Calculated properties

We ran r2SCAN+SOC on Ti substituting for Zr (8-fold site) in Zr5Ga3 (P63/mcm) (1 in 20) and found that its electronic DOS in a window of about ±0.4 eV centered on the Fermi energy is 0.879 states/eV per atom.
When Liᵢ⁰ in Hf₂Pt₃Se₅Te₅ (P1, #1) (30-atom cell) is calculated with mTASK, the electronic DOS in a window of about ±0.4 eV centered on the Fermi energy is 0.311 states/eV per atom.
We ran DFT-LDA on Pb(As) in As₂Pd₄Sc (P4₂/mnm, #136) (1 in 8) and found that its electronic DOS in a window of about ±0.4 eV centered on the Fermi energy is 0.601 states/eV per atom.
We ran DFT (PBEsol) on F(O) (site 2 of 4) in IrO₈Ti₂W (Cmm2, #35) (12.5% F) and found that its electronic DOS in a window of about ±0.4 eV centered on the Fermi energy is 0.378 states/eV per atom.
We ran HSE06 hybrid DFT on V(Zr)⁰ in Hf₂Mg₂Zr (I4/mmm, #139) (25-atom cell) and found that its electronic DOS in a window of about ±0.4 eV centered on the Fermi energy is 0.670 states/eV per atom.
We ran OFR2 on Ir(Si) in Co₃Si (P6₃/mmc, #194) (1 in 6) and found that its electronic DOS in a window of about ±0.4 eV centered on the Fermi energy is 1.325 states/eV per atom.
When Cd(Ag) (10-fold site) in Ag₉LaZn₃ (P1̄, #2) (1 in 18) is calculated with DFT (PBEsol), the electronic DOS in a window of about ±0.4 eV centered on the Fermi energy is 0.410 states/eV per atom.
We ran SOGGA on Hf₃N₈Nb₂V₂Zr (P1, #1) and found that its electronic DOS in a window of about ±0.4 eV centered on the Fermi energy is 0.304 states/eV per atom and its enthalpy of mixing ΔH_mix from the Cm end members Hf₂NbVN₄ and Zr₂NbVN₄ is -1.551 meV atom⁻¹.